Simulation summary

Formula, Space group, Method, K0 [GPa]
Cu3Ni2Pt, P3m1, MACE-MPA-0 (machine-learned potential), 166